## Co₄LaB in P6/mmm, without spin polarization
GGA-PBEsol results
density of states within about 0.4 eV of the Fermi level: 1.538 states/eV per atom
energy relative to the ferromagnetic start: 54.26 meV per Co atom

## In₃Y₆O₂ in I4/mmm
HISS results
density of states within about 0.4 eV of the Fermi level: 0.339 states/eV per atom